DFT results

compound, case, theory, remark, result
gaseous Sc(Me-amd)2(SiH3), "Me-amd: N,N'-dimethylacetamidinate", ωB97X-D3(BJ), -, dipole moment 4.10 D
"InGaZnO4 (amorphous, surface OH: 6.9 nm⁻²)", "band of the Ga-O stretch of OH bonded to Ga and In (2 modes per cell) at the reacting site after the step O-GaMe2* + H2O → O-GaMe(OH)* + CH4 (earlier: GaMe3 binds at O-H and loses Me as CH4), 1.2 nm² cell", r²SCAN+rVV10, "such values missed their lab check in r2SCAN+rVV10; one small patch, and a learned potential made the glass; the product may have lower forms", harmonic wavenumber (intensity-weighted mean) 532 cm-1; harmonic wavenumber with D in place of H 512 cm-1
the gas-phase protolysis Hf(CH3O)Cl3 + CH3OH → Hf(CH3O)2Cl2 + HCl, -, r²SCAN-D4//ωB97X-D3(BJ), the same calculation in ωB97M-V missed its lab check on transition metals' reaction enthalpies, reaction enthalpy at 298 K 11.2 kJ/mol
CaF2 (111), "reaction Ca* + 2 F* + 2 Si(CH3)3(OCH3)(g) → Ca vacancy + Ca(OCH3)2(g) + 2 SiF(CH3)3(g) at a top Ca atom (originally bonded to 7 F), 1.52 nm² cell", RPBE//r²SCAN+rVV10, r2SCAN+rVV10 missed its lab check on which materials etch, overall reaction energy per atom removed 4.89 eV